| crystal | space group | method | polycrystalline longitudinal sound velocity [km s⁻¹] | polycrystalline transverse sound velocity [km s⁻¹] | elastic Debye temperature θ_D [K] |
|---|---|---|---|---|---|
| W2MoTi3Ge2Si | Amm2 | GGA-PBEsol | 5.709 | 3.002 | 404.1 |